First-principles data

r2SCAN+rVV10 gives an isolated Ru adatom on Au(111) under 3% biaxial tensile strain (remark: the adatom is metastable, as it's lower once it enters or rearranges the surface) a distance to the nearest Au atom (at its lowest site) of 2.59 Å, a height above the clean surface's outermost atom (at its lowest site) of 1.67 Å, a Bader charge (at its lowest site) of 0.46 e and a magnitude of its Hirshfeld spin moment (at its lowest site) of 2.81 μB.